## InGa3AsSb3 in No. 160, neutral gallium antisite on the indium site (Ga(In)), 32-atom simulation cell
HSE results
D(E) averaged from about 0.4 eV below to about 0.4 eV above E_F: 0.039 states/eV per atom

## MgCdZnTe3 in No. 44, (010) surface plane, slab thickness = 4.5 Å
r²SCAN results
E_surf: 0.3 J/m2

## Hf3Zr2N5 in No. 139
BEEF-vdW results
D(E) averaged from about 0.4 eV below to about 0.4 eV above E_F: 0.330 states/eV per atom

## TiNbIr2Co2 in No. 38
HSE results
calculated energy gap: 0.0 eV

## Hg2TeO4 in P2/c
r²SCAN+D3(BJ) results
mass density: 7.498 g/cm3
average nearest-neighbor distance ⟨d_NN⟩: 1.961 angstrom
lattice constant a: 6.538 angstrom
length of lattice vector b: 4.941 angstrom
c: 8.128 angstrom
cell angle beta (conventional cell): 90.36 °

## D019 Ni3In
LDA results
net magnetization: 0.1 μ_B/atom

## YSc2CuAl3Ge2 in No. 38, (010) surface plane, slab thickness = 17.7 Å
r²SCAN results
D(E) averaged from about 0.2 eV below to about 0.2 eV above E_F: 0.420 states/eV per atom

## InGa3PAs3 in No. 1, (010) surface plane, slab thickness = 4.0 Å
HSEsol results
calculated lowest direct band-gap energy E_dir: 2.488 eV

## Ti5In2Bi in No. 139, (100) surface plane, slab thickness = 6.3 Å
HISS results
D(E) averaged from about 0.2 eV below to about 0.2 eV above E_F: 0.670 states/eV per atom

## VW3Pd2 in No. 99
GGA-PBEsol results
mass density: 15.21 g/cm3
average nearest-neighbor distance ⟨d_NN⟩: 2.656 angstrom
average nearest-neighbor distance around V (CN = 8): 2.677 angstrom
average nearest-neighbor distance around W (CN = 8): 2.680 angstrom

## MoAl5 in C2/c, Ag substituting for Al (next to 10 Al and 2 Mo), 1 in 30
HSE results
D(E) averaged from about 0.4 eV below to about 0.4 eV above E_F: 0.151 states/eV per atom

## magnesium orthogermanate in No. 70, (001) surface plane, slab thickness = 13.5 Å
vdW-DF2 results
remark: doubtful: it includes the strain energy of another functional's geometry
E_surf: 1.1 J/m2

## AgCuGeSe3 in No. 9, (010) surface plane, slab thickness = 6.0 Å
HSE results
ionization potential (IP): 5.7 eV

## Pd7Au3Zn2 in No. 69, aluminum at the zinc position (Al(Zn)), sublattice concentration 1/6
r²SCAN+SOC results
D(E) averaged from about 0.4 eV below to about 0.4 eV above E_F: 0.630 states/eV per atom

## Ta3NbSn2O12 in No. 1
MACE-MPA-0 (machine-learned potential) results
compression modulus: 96 GPa

## Y2IrNiAl in No. 44
HSE results
D(E) averaged from about 0.2 eV below to about 0.2 eV above E_F: 0.556 states/eV per atom